First-principles data

Within r2SCAN meta-GGA, rhodium phosphate (RhPO<sub>4</sub>) (Imma, No. 74) (remark: without LO-TO splitting) is found to have a highest zone-center phonon of 1176 cm⁻¹.